Crystal  Space group  Case  Method  CBM depth below vacuum [eV]
CsIF  I4/mmm, No. 139  (1 1 0) facet, 6.2 Å thin film  DFT-PBEsol  2.88
CsO2Cl  Cmcm  (100) surface, 12.9 Å film  DFT (r2SCAN)  1.99
La<sub>2</sub>GeI<sub>2</sub>  P-3m1, No. 164  two-dimensional (2D) nanosheet, 1L  r2SCAN+D3(BJ)  4.41
PoGa<sub>2</sub>Se<sub>4</sub>  I4/m, No. 87  (1 0 0) facet, 7.5 Å thin film  hybrid DFT (HSE06)  3.97